crystal & symmetry & system & theory & remark & result & observed \\
\hline
half-Heusler ScPdBi & - & - & rSCAN & doubtful: it includes the strain energy of another functional's geometry & formation energy -0.92 eV/atom & - \\
MgSe & P42/mnm & - & PET-MAD-S 1.6+D3(BJ) (machine-learned potential) & - & mean lattice thermal conductivity at 300 K 8.472 W/(m K); lattice thermal conductivity across the c axis at 300 K 7.704 W/(m K); lattice thermal conductivity along the c axis at 300 K 10.01 W/(m K); mean lattice thermal conductivity at 300 K with a single isotope of each element 8.809 W/(m K) & - \\
fcc Pt & - & uniaxially strained by +3% along [001] & PBEsol & - & resistivity from phonons at 300 K (in the basal plane) 8.263 μΩ cm; resistivity from phonons at 300 K (along c) 7.966 μΩ cm; electron-phonon coupling constant λ 0.554; electrons' mean free path at 300 K 5.692 nm & unstrained Pt (Fm-3m): resistivity = 10.6 μΩ cm (wire), resistivity = 10.6 μΩ cm (bulk), electron–phonon coupling constant = 0.6 (empirical, from tunnelling, Tc and specific heat) \\
Tl2SiSe3 & P-1, No. 2 & under biaxial strain of -0.8% in the (001) plane & SevenNet-0 (machine-learned potential) & without LO-TO splitting & highest zone-center phonon frequency 395 cm-1 & - \\